Simulation summary

Task: estimate the LDA result for HgPdCs2Br6 in I4/mmm.
Answer: median optical transition energy 3.655 eV

Q: What does r²SCAN give for GaAlCs2C4O12 in P-1 (+1% [100] uniaxial strain)?
A: The median optical transition energy is 13.16 eV, the total energy per atom referenced to zero strain is 0.446 meV/atom and the uniaxial tensile stress (negative in compression) is 1.270 GPa.

Q: What does PBEsol give for BiMgRbCl6 in P312 (at 1.5 GPa)?
A: The median optical transition energy is 8.049 eV.

Task: estimate the r²SCAN result for Cu2SrGeS4 in I-42m (keeping the CaCu2GeS4 lattice).
Answer: median optical transition energy 5.479 eV

Q: What does PBEsol give for AgCs2SbF6 in Fm-3m (keeping the Cs2KSbF6 lattice)?
A: The median optical transition energy is 8.233 eV.

Q: What does GAM give for CuAlS2 in R3m?
A: The median optical transition energy is 6.102 eV.

Task: estimate the HSE06+BSE result for GeF4 in I-43m (at 3 GPa).
Answer: median optical transition energy 13.44 eV

Q: What does r²SCAN give for MgTe in P42/mnm (-1% [100] uniaxial strain)?
A: The median optical transition energy is 5.647 eV, the total energy per atom referenced to zero strain is -0.063 meV/atom and the uniaxial tensile stress (negative in compression) is 0.010 GPa.